{"formula": "rubidium sodium selenide (RbNaSe)", "sg": "P4/nmm", "xc": "r2SCAN+rVV10", "electron effective mass [m_0]": 0.27}
{"formula": "scheelite VErO4", "xc": "DFT-r2SCAN", "electron effective mass [m_0]": 2.90}
{"formula": "copper nickel rhodium fluoride (CuNiRhF6)", "sg": "P42nm", "xc": "r2SCAN+U", "electron effective mass [m_0]": 4.90}
{"formula": "AsTeSe2", "sg": "P1", "xc": "r2SCAN+rVV10", "electron effective mass [m_0]": 0.84}